Calculated properties

PET-MAD-S 1.6 (machine-learned potential) gives hexagonal intermetallic YAgAl (#189) a shear modulus (Hill average) of 39.68 GPa, a Young's modulus (Hill average) of 101.2 GPa, an elastic constant C11 of 120.0 GPa, an elastic constant C12 of 40.72 GPa, an elastic constant C13 of 60.41 GPa and an elastic constant C33 of 110.8 GPa. rev-vdW-DF2 predicts that a freestanding sheet of monoclinic cadmium manganese bromide (CdMn2Br6) (#12) (1 ML) has an electron affinity of 4.65 eV. DFT-LDA gives a sheet of IrSnS4 (P2/m) (1 layer) (remark: doubtful: it includes the strain energy of another functional's geometry) a formation energy of -0.41 eV per atom. v2-sregTM gives the (311) surface of Pd3In (Pm-3m) (7.2 Å film) a density of states within about 0.2 eV of the Fermi level of 0.773 states/eV per atom. HISS predicts that monoclinic In5GaAs2Sb4 (#5) has a mean electron effective mass of 0.03 electron masses. r²SCAN predicts that the (010) surface of Ba2PtPd (P21/m) (6.9 Å film) has an ionization potential of 2.65 eV. r2SCAN+D3(BJ)-ATM predicts that trigonal KPtO6I (#149) (remark: doubtful) has a hole mass (harmonic mean over directions) of 7.733 m_e. r²SCAN predicts that Cu-site Cd (CdCu) in chalcopyrite CuInTe2 (substituted fraction x = 1/8) has a lattice constant a of 6.302 Å, a lattice constant c of 12.58 Å, a mean distance from the doped site to its 4 nearest neighbours of 2.829 Å and a change in volume per atom of 2.978 %. vdW-DF2 gives the (010) surface of Pb6S2SeTe3 (C2/m) (13.2 Å film) an electron affinity of 4.09 eV. DFT-LDA predicts that a (10-10) slab of rhombohedral scandium oxide (Sc3O) (#167) (8.1 Å thin film) has a work function of 3.07 eV. r2SCANh gives Se-site Sb (SbSe) in trigonal HfPtS2Se2 (#164) (substituted fraction x = 1/8) (remark: doubtful: a hybrid seldom loses a moment, so this one has probably kept a false state from its start) a calculated widest gap near the Fermi level of 0.416 eV, a calculated gap between filled and empty levels of 0.000 eV, a net spin moment of the cell of 0.000 μB and a largest spin moment on one atom of 0.000 μB. r2SCAN+SOC gives monoclinic zirconium tantalum carbide (ZrTaC) (#10) a density of states within about 0.4 eV of the Fermi level of 0.568 states/eV per atom. r2SCAN+rVV10 predicts that Mo-site Mn (MnMo) (site 6 of 7) in orthorhombic intermetallic Nb3Mo13 (#38) (substituted fraction x = 1/26) has a substitution energy of 0.93 eV. r²SCAN gives N-site Se (SeN) in trigonal Yb2CN2O2 (#164) (substituted fraction x = 1/8) (remark: doubtful) a density of states within about 0.4 eV of the Fermi level of 3.122 states/eV per atom. r²SCAN predicts that the tetragonal SrHF(101) surface (#129) (13.3 Å thin film) has an electron affinity of 1.42 eV. HSE predicts that N-site C (CN) (site 5 of 7) in rhombohedral Al5B2N7 (#160) (14.3% C doping) has a calculated widest gap near the Fermi level of 1.239 eV and a calculated gap between filled and empty levels of 0.000 eV.